First-principles data

Within r²SCAN+rVV10 with HSE06 band edges, trigonal La<sub>2</sub>O<sub>3</sub>(0001)/tetragonal PbClF(001) is found to have a valence offset (film less substrate) of 0.70 eV.
Within r²SCAN+rVV10 with HSE06 band edges, orthorhombic BaTiO<sub>3</sub>(010)/monoclinic LaTaO<sub>4</sub>(100) is found to have a valence offset (film less substrate) of 0.22 eV and a conduction offset (film less substrate) of -1.27 eV.
cubic LiZnP(110)/cubic InSb(110) was studied in r²SCAN+rVV10 with HSE06 band edges, where its valence offset (film less substrate) equals -0.48 eV and its conduction offset (film less substrate) equals 1.29 eV.
Within r²SCAN+rVV10 with HSE06 band edges, trigonal La<sub>2</sub>O<sub>3</sub>(01-11)/orthorhombic CaH<sub>2</sub>(001) is found to have a valence offset (film less substrate) of -1.12 eV and a conduction offset (film less substrate) of 0.02 eV.
Within r²SCAN+rVV10 with HSE06 band edges, tetragonal HfGeO<sub>4</sub>(001)/monoclinic HfZrO<sub>4</sub>(001) [ferroelectric hafnia (100)] is found to have a valence offset (film less substrate) of -0.50 eV and a conduction offset (film less substrate) of 0.03 eV.
Within r²SCAN+rVV10 with dielectric-dependent hybrid r²SCAN band edges, cubic Ge(110)/cubic AlP(110) is found to have a valence offset (film less substrate) of 2.01 eV.
tetragonal Ba<sub>2</sub>SnO<sub>4</sub>(001)/orthorhombic KAuO<sub>2</sub>(010) was studied in r²SCAN+rVV10 with HSE06 band edges, where its valence offset (film less substrate) equals -0.43 eV and its conduction offset (film less substrate) equals 1.09 eV.
cubic TiPtGe(100)/tetragonal NaMgAs(001) was studied in r²SCAN+rVV10 with HSE06 band edges, where its valence offset (film less substrate) equals 1.33 eV and its conduction offset (film less substrate) equals 1.07 eV.
orthorhombic BiVO<sub>4</sub>(010)/HfO<sub>2</sub>(010) [Pbca] was studied in r²SCAN+rVV10 with HSE06 band edges, where its valence offset (film less substrate) equals 0.39 eV and its conduction offset (film less substrate) equals -2.07 eV.
I4/mmm KrF2(101) on Pmn21 Cu2CdGeS4(010) was studied in r²SCAN+rVV10 with HSE06 band edges, where its valence offset (film less substrate) equals -1.70 eV and its conduction offset (film less substrate) equals 1.24 eV.
Within r²SCAN+rVV10 with HSE06 band edges, tetragonal Zr<sub>3</sub>GeO<sub>8</sub>(001)/tetragonal SrO<sub>2</sub>(001) is found to have a valence offset (film less substrate) of -1.76 eV and a conduction offset (film less substrate) of -0.75 eV.
trigonal SiO<sub>2</sub>(10-10)/rhombohedral MgB<sub>9</sub>N(0001) was studied in r²SCAN+rVV10 with HSE06 band edges, where its valence offset (film less substrate) equals -3.68 eV and its conduction offset (film less substrate) equals 1.83 eV.
Within r²SCAN+rVV10 with HSE06 band edges, monoclinic As<sub>2</sub>S<sub>3</sub>(010)/cubic SrSe(100) is found to have a valence offset (film less substrate) of -0.83 eV and a conduction offset (film less substrate) of -1.07 eV.
Within r²SCAN+rVV10 with HSE06 band edges, triclinic Ca<sub>2</sub>V<sub>2</sub>O<sub>7</sub>(001)/tetragonal CuInS<sub>2</sub>(110) is found to have a valence offset (film less substrate) of -3.17 eV and a conduction offset (film less substrate) of 0.15 eV.
rhombohedral CdCl<sub>2</sub>(0001)/InSe(0001) [P-6m2] was studied in r²SCAN+rVV10 with HSE06 band edges, where its valence offset (film less substrate) equals -3.07 eV and its conduction offset (film less substrate) equals 0.69 eV.
Within r²SCAN+rVV10 with HSE06 band edges, Fm-3m Be2C(111) on R-3c PrAlO3(10-11) (remark: 4f levels left out) is found to have a valence offset (film less substrate) of 4.60 eV and a conduction offset (film less substrate) of 1.07 eV.
cubic BeSe(110)/tetragonal CuGaS<sub>2</sub>(110) was studied in r²SCAN+rVV10 with dielectric-dependent hybrid r²SCAN band edges, where its valence offset (film less substrate) equals -0.78 eV.
Within r²SCAN+rVV10 with HSE06 band edges, P-3m1 HfS2(0001) on Fm-3m HfO2(111) is found to have a valence offset (film less substrate) of 0.54 eV and a conduction offset (film less substrate) of -3.04 eV.
tetragonal MgGeAs<sub>2</sub>(110)/tetragonal AgInS<sub>2</sub>(110), lattice match 3 was studied in r²SCAN+rVV10 (remark: this method missed its lab check), where its valence offset (film less substrate) equals 0.46 eV and its conduction offset (film less substrate) equals 0.89 eV.
Within r²SCAN+rVV10 with HSE06 band edges, monoclinic In<sub>6</sub>S<sub>7</sub>(101)/tetragonal PbTiO<sub>3</sub>(100) is found to have a valence offset (film less substrate) of 1.64 eV and a conduction offset (film less substrate) of -0.51 eV.
Within r²SCAN+rVV10 with HSE06 band edges, tetragonal AgAlS<sub>2</sub>(110)/tetragonal PtS(112) is found to have a valence offset (film less substrate) of -0.79 eV and a conduction offset (film less substrate) of 0.84 eV.
cubic Si(111)/rhombohedral RbTmO<sub>2</sub>(10-14) was studied in r²SCAN+rVV10 with HSE06 band edges (remark: 4f levels left out), where its valence offset (film less substrate) equals 2.29 eV and its conduction offset (film less substrate) equals -1.71 eV.
orthorhombic P(010)/cubic Ag<sub>2</sub>MoO<sub>4</sub>(110) was studied in r²SCAN+rVV10 with HSE06 band edges, where its valence offset (film less substrate) equals 1.50 eV and its conduction offset (film less substrate) equals -1.60 eV.
Within HSE06, tetragonal CuAlSe<sub>2</sub>(110)/tetragonal ZnGeP<sub>2</sub>(110) (remark: not checked against measurements) is found to have a valence offset (film less substrate) of -0.23 eV and a conduction offset (film less substrate) of 0.21 eV.